DFT results

wurtzite ZnO (P63mc), Ag on Zn's site, in its lowest form at each charge / DFT-r2SCAN (remark: not checked against measurements) / lowest eigenvalue of the elastic dipole tensor in charge state -1, with the Fermi level at the VBM (positive for lattice expansion): 5.8 eV / intermediate principal value of the elastic dipole tensor (positive = expansive) for charge state -1, Fermi level at the VBM: 5.8 eV / maximum eigenvalue of the elastic dipole tensor Pij for q = -1 and EF = E_VBM (positive = expansive): 6.7 eV
Ge, sulfur on a lattice site (S_Ge), ground-state structure at each charge state q / DFT-HSE06 / ΔEf (q = 0) at a hydrostatic volume change ΔV/V0 = -1.5%: 13 meV / ΔEf (q = 0) at a hydrostatic volume change ΔV/V0 = +1.5%: -18 meV / change in defect formation energy at -2% biaxial strain in the (001) plane, most favorable orientation, charge state 0: -13 meV / change in defect formation energy at +2% biaxial strain in the (001) plane, most favorable orientation, charge state 0: -63 meV / strain-induced shift in formation energy for the lowest-energy defect orientation, uniaxial stress along [110], -1% strain, q = 0: -39 meV / strain-induced shift in formation energy for the lowest-energy defect orientation, uniaxial stress along [110], +1% strain, q = 0: -55 meV
CTa (Fm-3m), isolated [110] wire in vacuum, 1.27 nm in diameter,, 36 atoms per unit cell, composition Ta18C18 / RPBE on rescaled r2SCAN geometries (remark: functionals differ widely on its moments; its moments gain little, and may vanish with more k-points; another spin state competes) / maximum magnetic moment per atomic site: 0.00 μB
beta-Si3N4 (P63/m), Hf on Si's site next to Mg on Si's site, net spin 1 μB at charge +1 and 0 μB at charge 0, in a metastable form at charge 0 / DFT-r2SCAN (remark: one charge would lose its carrier to a band; depends on the cell's size) / mass-weighted lattice relaxation ΔQ between the +1 and 0 charge states: 0.42 amu^½ Å / maximum atomic displacement between charge states +1 and 0: 0.04 Å
hydroxylated m-HfO2(-111) slab with 2.3 singly coordinated and 2.3 bridge-bonded OH groups per nm² of surface, surface O atom (bonded to 2 Hf, and to Al of the adsorbate; 0.7 Å below the adsorbate-free surface's top heavy atom) beside the adsorbed product of the step O-H* + AlMe3 → O-AlMe2* + CH4, at a coverage of 0.76/nm² / HSE06 ΔSCF on r2SCAN+rVV10 geometries (remark: its lab check passed, but had no case like this; the product may have lower forms) / O 1s core-level binding energy (CLBE, from the surface's pre-adsorption vacuum level, aligned to one measured peak): 535.15 eV / O 1s CLS relative to the substrate component: -0.04 eV
the gas-phase silylation Zr(N(CH3)2)4 + Si2H6 → Zr(N(CH3)2)3(SiH3) + SiH3N(CH3)2 / PBE0-D3(BJ)//ωB97X-D3(BJ) (remark: not checked against measurements) / ΔrH(298 K): 32.9 kJ mol⁻¹
CSi (F-43m), Si-site V at the Si core of the 90° Lomer dislocation, Burgers vector 1/2⟨110⟩, line along ⟨110⟩, glide plane (001), core structure: 5/7 ring, one defect per 12.3 Å of line / HSE06 on r2SCAN geometries (remark: the same calculation in r2SCAN missed its lab check in Si; the crystal between the cell's cores is strongly sheared) / segregation energy to the dislocation with EF at VBM + 0.34 eV, sign chosen so that positive means attraction: 0.61 eV / segregation energy to the dislocation with EF at VBM + 2.18 eV, sign chosen so that positive means attraction: 1.43 eV
SiO2/Si0.75Ge0.25(001) strained to Si, Ge atom (bonded to 3 Si at 2.39 to 2.47 Å; 2.1 Å from the defect's centre; 7.4 Å into the Si0.75Ge0.25 from the interface) at a Ge vacancy (charge -1; spin moment 1 μB; 6.3 Å into the Si0.75Ge0.25 from the interface) in a stack / HSE06 ΔSCF (remark: atoms' shifts narrowly missed their lab check; one small model of the interface; the alloy is an ordered stand-in; the mean of any spin-split line) / EB(Ge 2p, with defect) − EB(Ge 2p, same atom without defect): -0.84 eV
gaseous PtH(CH2CHCH2)2(CH3) / ωB97X-D3(BJ) (remark: a species has a lower, rearranged form) / permanent electric dipole moment (μ): 2.13 D
monoclinic Ga2O3, defect pair of a calcium atom occupying a gallium lattice site and a lithium interstitial defect (Ca_Ga–Li_i), charge +1, spin 1/2, on the Ga site with 6 O at a mean 2.00 Å, about C1 symmetry, nucleus: Ca with 6 O at 2.14 to 2.31 Å, part of the defect, 2.31 Å from the atom with the most spin / PBEsol on HSE06 geometries (remark: the isotropic part lacks core polarization) / isotropic hyperfine coupling constant a_iso of ⁴³Ca: 2.19 MHz / anisotropic ⁴³Ca hyperfine constant b (A∥ = a + 2b): -0.23 MHz
transition state for F diffusion into Si-terminated NiSi2(111), θ_F = 5.9 nm⁻² (3 atoms/cell), least-bound adatom between its lowest on-surface minimum and its lowest subsurface minimum at depth ≤ 2.58 Å, rest of the adlayer still adsorbed / rev-vdW-DF2 (remark: a whole plane shifted sideways, so it may depend on the slab's size; the saddle leads to a state with another adatom moved) / vibrational wavenumber of F in the frozen host (lower of two modes normal to the path): 274 cm^-1 / ν⊥(F) (higher of two modes perpendicular to the path, fixed host): 426 cm^-1
Aurivillius-phase Bi2O9SrTa2 (Cmc21), lithium interstitial defect (Li_i) / DFT-HSE06 (remark: a lower state may be missing; this method missed its lab check) / upper limit of the stable charge-state range: 1 e / lowest stable net charge: 0.00 e